DFT results

PBEsol gives a La-on-Sr substitution in SrYZn2Ga2 (space group C2/m, #12) (1 in 4) a DOS within ~0.4 eV of E_F of 0.427 states/eV per atom. LDA gives the (10-10) Cs2SnCl6 surface (space group P-3m1, #164) (18.7 Å film) a VBM depth below vacuum of 6.48 eV. r²SCAN+D3(BJ)-ATM+SOC gives a Zr-on-In substitution in φ-AgIn2 (1 in 16) (remark: doubtful: it includes the strain energy of another functional's geometry) a substitution energy E_sub of -0.04 eV. HSE06 gives the (110) zircon-type HoAsO4 surface (7.5 Å film) a VBM depth below vacuum of 8.80 eV. HSE06 predicts that Au substituting for Sc (site 2 of 3) in B-type Sc2O3 (space group C2/m) (1 in 12) has a substitution energy E_sub of 9.93 eV. PET-MAD-S 1.6 (machine-learned potential) gives a neutral Si monovacancy (site 3 of 4) in Ge2Si (space group Pmm2, #25) (48-atom cell, Si-rich) an E_f of 3.21 eV. r2SCAN predicts that Zr8CO3 (space group C2/m) has a DOS within ~0.4 eV of E_F of 0.599 states/eV per atom. MACE-MPA-0 (machine-learned potential) gives V6CoRh (space group Pm-3) an average volume per atom of 12.9 Å^3/atom. HSE06 predicts that the (001) Sc4FeBi surface (space group C2/c, #15) (10.3 Å film) (remark: doubtful: it includes the strain energy of another functional's geometry) has a surface formation energy of 1.33 J/m^2. MACE-MPA-0 (machine-learned potential) gives Nb4V2C3 (space group P31m, #157) a shear modulus (VRH average) of 72.34 GPa, an E_Hill of 196.6 GPa, a c11 of 390.0 GPa, a c12 of 158.6 GPa, a c13 of 152.8 GPa and a c33 of 385.6 GPa. r2SCAN gives VNi4Ga (space group P-1) a theoretical density of 8.745 g/cc, a nearest-neighbor distance averaged over all atoms of 2.466 Å and an average distance d_avg from Ga to the 12 nearest atoms of 2.518 Å. r²SCAN+rVV10 predicts that a neutral Pt monovacancy (5-fold site) in Zr2Pt3NiSi4 (space group P-4m2, #115) (40-atom cell, from the pure elements) has an E_f of 3.58 eV. EAM (force field) predicts that Co4Pd3Pt3Ni2 (space group P1, #1) has a transverse elastic wave velocity in the polycrystal of 2.155 km/s and a θ_D from elastic constants of 307.9 K. MS-PBEl predicts that Y6GaAs2Se3 (space group C2/m, #12) has a DOS within ~0.4 eV of E_F of 0.287 states/eV per atom. r²SCAN+rVV10+SOC gives neutral Ta on the Nb site (site 1 of 2) in Ta2Nb2TiC5 (space group R3m, #160) (40-atom cell) a DOS within ~0.4 eV of E_F of 0.313 states/eV per atom. r2SCAN predicts that the (100) YPd3Au4 surface (space group Immm, #71) (9.9 Å film) has a DOS within ~0.2 eV of E_F of 0.349 states/eV per atom.